MgAg2In(110) slab (Fm-3m) by the study of adsorption in BEEF-vdW (on RPBE's structures) → BEEF-vdW ensemble standard deviation of the COOH adsorption energy 0.25 eV, σ_BEEF-vdW(ΔE_ads(COOH) − ΔE_ads(HCOO)) 0.22 eV, BEEF-vdW ensemble standard deviation of the HCOO adsorption energy 0.37 eV
Cu12Ga3Ge(001) slab (Pmm2), slab: large by the study of adsorption in BEEF-vdW (on RPBE's structures) → BEEF-vdW ensemble standard deviation of the COOH adsorption energy 0.19 eV, BEEF-vdW ensemble standard deviation of the HCOO adsorption energy 0.25 eV, σ_BEEF-vdW(ΔE_ads(COOH) − ΔE_ads(HCOO)) 0.14 eV
B2 TiCo(110) slab (Pm-3m) by the study of adsorption in BEEF-vdW (on RPBE's structures) → BEEF-vdW ensemble standard deviation of the COOH adsorption energy 0.24 eV, σ_BEEF-vdW(ΔE_ads(COOH) − ΔE_ads(HCOO)) 0.22 eV, BEEF-vdW ensemble standard deviation of the HCOO adsorption energy 0.33 eV
ordered Mg0.25Cd0.75Ag2In(110) slab (Pm-3m) by the study of adsorption in BEEF-vdW (on RPBE's structures) → BEEF-vdW ensemble standard deviation of the COOH adsorption energy 0.27 eV, σ_BEEF-vdW(ΔE_ads(COOH) − ΔE_ads(HCOO)) 0.19 eV, BEEF-vdW ensemble standard deviation of the HCOO adsorption energy 0.31 eV
CuGeAsTe(0001) slab (R3m) by the study of adsorption in BEEF-vdW (on RPBE's structures) → BEEF-vdW ensemble standard deviation of the COOH adsorption energy 0.20 eV, σ_BEEF-vdW(ΔE_ads(COOH) − ΔE_ads(HCOO)) 0.28 eV, BEEF-vdW ensemble standard deviation of the HCOO adsorption energy 0.35 eV